DFT results

## tetragonal MoSi2 (I4/mmm), vacancy-mediated migration of Ca, occupying the Si lattice site, associated with a missing Si atom
r²SCAN results
Bader charge of Ca (in the lowest state): 1.11 e
magnetic moment of Ca (in the lowest state): 0 μB
relaxation volume (in the lowest state): 7.5 Å³
shortest Ca-Mo distance (in the lowest state): 2.50 Å
shortest Ca-Si distance (in the lowest state): 2.68 Å